Si, sulfur–platinum complex (S_Si–Pt_Si), net spin 1 μB at charge +1 and 2 μB at charge 0
functional: DD-r²SCAN
remark: the spin is unsure; such barriers missed their lab check, and real ones can be far lower
non-radiative electron-capture barrier by Marcus theory, starting from charge state +1: 0.29 eV
Marcus barrier for hole capture in charge state 0: 0.62 eV

Si₂N₂O [Cmc2₁, no. 36], bismuth replacing silicon (Bi_Si), net spin 1 μB at charge 0 and 0 μB at charge -1
functional: DD-r²SCAN
remark: such barriers missed their lab check, and real ones can be far lower
Marcus barrier for hole capture in charge state -1: 0.99 eV